crystal; symmetry; system; method; remark; result
SnTe; Pnma; Te-site N (N_Te); r2SCAN+rVV10 with HSE06 band edges; -; "ε(-1/0) − E_v 0.00 eV; E_c − ε(-1/0) 0.46 eV"
CdGeN2; Pna21; Pr on Cd's site; r2SCAN with HSE06 band edges; 4f levels left out; "ε(0/+1) − E_v 2.25 eV; E_c − ε(0/+1) 0.02 eV"
MoO3; Pna21; Mo vacancy; DFT-HSE06; further charges may be stable; "ε(+1/+2) − E_v 0.88 eV; E_c − ε(+1/+2) 2.19 eV; ε(0/+1) − E_v 1.34 eV; E_c − ε(0/+1) 1.73 eV; ε(-2/0) − E_v 1.43 eV; E_c − ε(-2/0) 1.65 eV"
MgCN2; P63/mmc; N-site S (S_N); DFT-HSE06; -; "ε(0/+1) − E_v 2.77 eV; E_c − ε(0/+1) 2.20 eV; ε(-1/0) − E_v 2.88 eV; E_c − ε(-1/0) 2.09 eV; ε(-2/-1) − E_v 4.26 eV; E_c − ε(-2/-1) 0.71 eV"
LiNbO3-type ZnSnO3; R3c; interstitial O; r2SCAN with HSE06 band edges; -; "ε(+1/+2) − E_v 0.58 eV; E_c − ε(+1/+2) 2.56 eV; ε(0/+1) − E_v 1.35 eV; E_c − ε(0/+1) 1.79 eV; ε(-2/0) − E_v 2.66 eV; E_c − ε(-2/0) 0.48 eV"
YAuS2; R-3m; Y-on-Au antisite (Y_Au); r2SCAN+rVV10 with HSE06 band edges; further charges may be stable; "ε(+1/+2) − E_v 1.36 eV; E_c − ε(+1/+2) 1.40 eV; ε(0/+1) − E_v 1.51 eV; E_c − ε(0/+1) 1.24 eV"
CaTiSiO5; C2/c; Si-on-Ti antisite (Si_Ti); DFT-HSE06; -; "ε(0/+1) − E_v 1.09 eV; E_c − ε(0/+1) 3.59 eV"
tetragonal KBH4; -; vacancy on the H sublattice (V_H); DD-RSH-CAM; -; "ε(0/+1) − E_v 5.10 eV; E_c − ε(0/+1) 4.90 eV; ε(-1/0) − E_v 7.98 eV; E_c − ε(-1/0) 2.02 eV"